Bi3 Sr5 (P6_3/mcm) was studied in DFT (PBEsol), where its E_form equals -0.93 eV per atom.

Within r2SCAN+rVV10, interstitial Si in Y3As2Te (P-3m1) is found to have a binding energy for single-Si insertion of -4.10 eV, a partial atomic volume of a single added Si atom of 19.8 Å³ and a change in the cell's net magnetic moment due to a single silicon interstitial of 0.00 μB.

Measurements on O4 Si1 Zn2 (willemite, R-3) find a band gap of 5.4 eV. Within evGW0, O4 Si1 Zn2 (I-42d) is found to have a theoretical band gap of 6.08 eV.

Bi6 Ir1 O12 (R-3) was studied in r2SCAN meta-GGA, where its magnetic moment equals 0.00 μB per atom.

Co5 Pt4(411) surface (I4/mmm) was studied in r2SCAN meta-GGA, where its γ_surf equals 2.00 J/m2.

Within r2SCAN+D4, ZnAs2O4 (P21/c) is found to have a G of 21 GPa and an elastic modulus of 53 GPa.

Within r2SCAN meta-GGA, Cd2 Si1 Te4 (I-4) is found to have a density ρ of 5.45 g/cm3, a formation energy ΔE_cp relative to the most competing phases of 13 meV atom⁻¹ and a cohesive energy E_c of 2.63 eV per atom.

Within r2SCAN meta-GGA, Ta2SiC (P63/mmc) is found to have an elongation of the crystal's equilibrium form of 1.27, an equilibrium morphology flatness of 1, a Wulff area fraction of the main facet family of 44 %, an average surface energy γ_avg of the Wulff particle of 2.272 J/m2, a formation energy E_f of 5 nm NPs of -0.321 eV per atom and a Wulff crystal sphericity of 0.94.

Co5 Ni7 (P4/mmm) was studied in r2SCAN meta-GGA, where its maximum on-site magnetic moment equals 2.02 μB, its magnetisation μ_0M equals 1.32 T, its Fermi-level spin polarization magnitude equals 68 % and its E(lowest non-FM order) − E(FM) equals 50 meV per magnetic atom.

Within r2SCAN meta-GGA, Ba24 Lu1 O36 Sr11(100) surface (Pmmm) is found to have a γ_surf of 0.44 J/m2.

Within band alignment in G0W0 (on r2SCAN's bands), rhombohedral Al4C3(0001) surface (R-3m) is found to have an E_vac − E_VBM (G0W0, lowest-energy surface) of 4.99 eV and an electron affinity from one-shot GW of 2.59 eV.

Within r2SCAN+U+rVV10, CrTiNbO6 (P42nm) is found to have a magnetic moment of 0.00 μB per atom.

Within r2SCAN meta-GGA, K1 O8 V3 (P2_1/m) is found to have a density ρ of 3.33 g/cm3, a formation energy ΔE_cp relative to the most competing phases of -7 meV atom⁻¹ and a cohesive energy E_c of 5.64 eV per atom.

When Cu5 O10 V2 (stoiberite, P21/c) is measured, the density is 4.96 g/cm³ (calculated from X-ray cell). Within r2SCAN+U+rVV10, Cu5 O10 V2 (P-1) is found to have a density ρ of 4.80 g/cm3 and a formation energy ΔE_cp relative to the most competing phases of 32 meV atom⁻¹.

Ca2 Hg3 La1(010) surface (Cmmm) was studied in r2SCAN meta-GGA (remark: on (010), N next to Ca, H to Ca and Hg), where its energy barrier for NH3 dissociation from the molecularly adsorbed state (r²SCAN) equals 1.10 eV, its activation barrier E_a for dissociative adsorption of NH3(g) calculated with the r2SCAN functional equals 0.31 eV and its E_TS for NH3 dissociation in r2SCAN equals 0.314 eV.

Ga1 Mn3 V2 (P-3m1) was studied in r2SCAN meta-GGA, where its density ρ equals 6.89 g/cm3, its formation energy ΔE_cp relative to the most competing phases equals -13 meV atom⁻¹, its cohesive energy E_c equals 3.94 eV per atom and its density of states at the Fermi level equals 0.50 per eV per atom.

OsAl (Pm-3m) was studied in r2SCAN meta-GGA, where its magnetic moment equals 0.00 μB per atom.

Ta2 Te3 (C2/m) was studied in DFT-LDA, where its density ρ equals 9.94 g/cm3, its formation energy ΔE_cp relative to the most competing phases equals -13 meV atom⁻¹ and its density of states at the Fermi level equals 0.43 per eV per atom.

Ag2 Mg1 Sr2 (C2/c) was studied in revTPSS, where its theoretical band gap equals 0.00 eV.

Within DFT (PBEsol), dilute-limit Cr incorporation in C5 Nb2 Ta4 (C2/m) is found to have a solution energy of Cr on the Ta site of 0.70 eV, a ΔH_sol(Cr on Ta site) at saturation of 0.84 eV and a Cr_Ta defect relaxation volume ΔV_rel of -3.2 Å³.

Within r2SCAN meta-GGA, Ga3 Zn1 Zr3(312) surface (C2/m) is found to have a γ_surf of 1.84 J/m2.

Measurements on Ge2 La1 (phase not stated) find a band gap of 0 eV (a metal, no gap). Ge2 La1 (Cmcm) was studied in r2SCAN meta-GGA, where its theoretical band gap equals 0.00 eV.

Ba7ZnGa32O56 (C2) (no spin) was studied in r2SCAN meta-GGA, where its density ρ equals 4.89 g/cm3 and its cohesive energy E_c equals 5.00 eV per atom.

Al1 Au5 Cu2(201) surface (Pbam) was studied in r2SCAN meta-GGA, where its γ_surf equals 0.99 J/m2.